DFT results

Q: What does HSE06+rVV10 on r²SCAN+rVV10 geometries give for lone rhenium adatom on suspended monolayer 1H-MoTe$_2$ with one oxygen dopant replacing an Te atom of the upper face (adsorbed state reached from the upper face, periodic substrate layer of 63 atoms)?
A: The HOMO energy referenced to vacuum at the atom-bearing face is -4.75 eV and the bottom empty electronic level, measured from the vacuum level on the side where the atom sits is -4.14 eV.

Q: What does HSE06+rVV10 on r²SCAN+rVV10 geometries give for a single Ti atom on unsupported pristine trigonal-prismatic (1H) monolayer WSe$_2$ at 2% equibiaxial tensile strain (adsorption site, 81-atom periodic sheet)?
A: The HOMO energy referenced to vacuum at the atom-bearing face is -3.85 eV and the bottom empty electronic level, measured from the vacuum level on the side where the atom sits is -3.52 eV.

Task: estimate the HSE06+rVV10 on r²SCAN+rVV10 geometries result for one Cr adatom on free-standing monolayer 1H-MoS$_2$ with two S vacancies, one per face at the closest possible separation, under 6% biaxial tensile strain (adsorption site, 79-atom periodic sheet).
Answer: HOMO energy referenced to vacuum at the atom-bearing face -5.90 eV and bottom empty electronic level, measured from the vacuum level on the side where the atom sits -5.32 eV

Q: What does r²SCAN+rVV10 give for individual V atom on a free-standing 1H-MoSe$_2$ membrane with a single-atom Mo vacancy (adsorption site, 80-atom periodic sheet)?
A: The HOMO energy referenced to vacuum at the atom-bearing face is -5.03 eV and the bottom empty electronic level, measured from the vacuum level on the side where the atom sits is -4.69 eV.

Task: estimate the HSE06+rVV10 on r²SCAN+rVV10 geometries result for lone hafnium adatom on suspended monolayer 1H-MoTe$_2$ with one oxygen dopant replacing an Te atom of the upper face (adsorbed state reached from the upper face, periodic substrate layer of 63 atoms).
Answer: HOMO energy referenced to vacuum at the atom-bearing face -5.16 eV and bottom empty electronic level, measured from the vacuum level on the side where the atom sits -3.90 eV

Q: What does r²SCAN+rVV10 give for single Sr atom on Se-deficient freestanding monolayer 1T-HfSe$_2$, with a closest pair of Se atoms removed from the top and bottom surfaces (adsorption site, 46-atom periodic sheet)?
A: The HOMO energy referenced to vacuum at the atom-bearing face is -3.97 eV and the bottom empty electronic level, measured from the vacuum level on the side where the atom sits is -3.85 eV.

Q: What does r²SCAN+rVV10 give for single Zn atom on free-standing monolayer 1H-WSe$_2$ with a V_WSe6 vacancy complex (one W and its six Se neighbours missing) (adsorption site, 74-atom periodic sheet)?
A: The HOMO energy referenced to vacuum at the atom-bearing face is -5.28 eV and the bottom empty electronic level, measured from the vacuum level on the side where the atom sits is -5.11 eV.

Task: estimate the r²SCAN+rVV10 result for Re adatom on a free-standing 1H-MoSe$_2$ monolayer containing a single top-layer Se vacancy (adsorbed state reached from the upper face, periodic substrate layer of 80 atoms).
Answer: HOMO energy referenced to vacuum at the atom-bearing face -5.27 eV and bottom empty electronic level, measured from the vacuum level on the side where the atom sits -3.95 eV

Task: estimate the r²SCAN+rVV10 result for one Hf atom on free-standing monolayer 1H-MoS$_2$ with O substituting both S atoms of one column (adsorption site, 81-atom periodic sheet).
Answer: HOMO energy referenced to vacuum at the atom-bearing face -5.40 eV and bottom empty electronic level, measured from the vacuum level on the side where the atom sits -4.15 eV

Task: estimate the r²SCAN+rVV10 result for individual Zn atom on a free-standing 1H-MoTe$_2$ membrane with a single-atom Mo vacancy (adsorption site, 62-atom periodic sheet).
Answer: HOMO energy referenced to vacuum at the atom-bearing face -4.71 eV and bottom empty electronic level, measured from the vacuum level on the side where the atom sits -4.24 eV

Q: What does HSE06+rVV10 on r²SCAN+rVV10 geometries give for one Pt adatom on free-standing monolayer 1H-MoS$_2$ with two S vacancies, one per face at the closest possible separation, under 4% biaxial tensile strain (adsorption site, 79-atom periodic sheet)?
A: The HOMO energy referenced to vacuum at the atom-bearing face is -6.05 eV and the bottom empty electronic level, measured from the vacuum level on the side where the atom sits is -5.05 eV.

Q: What does r²SCAN+rVV10 give for Cs/1H-MoTe$_2$ free-standing monolayer with one Te2 double vacancy, both Te atoms of a column removed (one Cs atom) (adsorption site, 61-atom periodic sheet)?
A: The HOMO energy referenced to vacuum at the atom-bearing face is -3.91 eV and the bottom empty electronic level, measured from the vacuum level on the side where the atom sits is -3.32 eV.